amorphous phase of SnO2, reaction Sn-O + H2O → Sn-OH + H-O of one molecule with one Sn-O bond, averaged over 3 representative bonds / PBE0-D3(BJ) on r2SCAN+rVV10 geometries (remark: barely checked against measurements; a learned potential made the glass; probably about 0.2 eV too low, to judge by coupled cluster on molecules; the search is unsure in glasses with a metal; many such bonds gave no path; at some sites the attacked bond doesn't fully break; at some sites it includes a lasting rearrangement of the glass) / relative TS energy ΔETS (w.r.t. the gas-phase reactant and guest-free glass): 1.94 eV
(101) surface of α-cristobalite SiO2 with a single-silanol density of 4.9 nm⁻², etch step (*O)2(*S)SiF + HF(g) + NH3(g) → (*O)2SiF2 + *SH + NH3(g) (HF breaking the Si-S back bond, with NH3 as the proton's relay; S in place of one of the site's O neighbours), 1.63 nm² slab model / HSE06-D3(BJ)//r2SCAN+rVV10 with a ωB97M-V cluster correction (remark: r2SCAN+rVV10 missed its lab check on barriers) / TS energy relative to isolated reactants: -0.42 eV / backward activation energy Ea,b (adsorbed products as reference): 0.46 eV
hydrogen-terminated Si(001)-2×1 surface with SB steps in the rebonded configuration, reaction SiH3(g) + H* → SiH4(g) (abstraction by a radical) at a surface Si atom that is rebonded to a step, lateral cell area of 4.73 nm² / HSE06-D3(BJ)//r2SCAN+rVV10 with a ωB97M-V cluster correction (remark: r2SCAN+rVV10 missed its lab check on barriers; a barrierless path may exist) / ETS relative to separated reactants: -0.08 eV / energy barrier of the reverse surface reaction, from adsorbed products: 0.76 eV
silicon oxycarbide (amorphous, 9 at% C, 0 at% H, model formula Si42C10O64), reaction Si-O + HBr → Si-Br + H-O of one molecule with one Si-O bond, minimum from a search over such bonds / PBE0-D3(BJ) on r2SCAN+rVV10 geometries (remark: barely checked against measurements; the glass is a bond-switching model; probably about 0.2 eV too low, to judge by coupled cluster on molecules) / relative TS energy ΔETS (w.r.t. the gas-phase reactant and guest-free glass): -0.04 eV
borosilicate glass (Si30B8O72 model, Si:B = 15:4), reaction Si-O + H2 → Si-H + H-O of one molecule with one Si-O bond, averaged over 3 representative bonds / rev-vdW-DF2 on r2SCAN+rVV10 geometries (remark: barely checked against measurements; the glass is a bond-switching model; probably about 0.2 eV too low, to judge by coupled cluster on molecules) / relative TS energy ΔETS (w.r.t. the gas-phase reactant and guest-free glass): 2.59 eV / barrier to reaction from the molecule's energetically most favourable state beside the bond: 2.59 eV
amorphous GeS2, reaction S-S + H2O → S-OH + H-S of one molecule with one S-S bond, mean over 3 typical bonds / PBE0-D3(BJ) on r2SCAN+rVV10 geometries (remark: barely checked against measurements; a learned potential made the glass; probably about 0.2 eV too low, to judge by coupled cluster on molecules; many such bonds gave no path) / relative TS energy ΔETS (w.r.t. the gas-phase reactant and guest-free glass): 2.79 eV / barrier to reaction from the molecule's energetically most favourable state beside the bond: 3.09 eV